Simulation summary

| Formula | Symmetry | System | Method | Result | observed |
|---|---|---|---|---|---|
| FeCo | Pm-3m, No. 221 | constrained to the FePd lattice | PW91 | net magnetic moment 2.36 μB/atom | unstrained FeCo (CuZn type, Pm-3m): saturation moment per atom 2.35 μB (0 K, ordered state) |
| PbSnSTe | Pmm2 | +0.5% biaxial strain in the (001) plane | DFT (LDA) | energy relative to the unstrained cell 0.405 meV/atom; mean in-plane stress, positive in tension 0.471 GPa | - |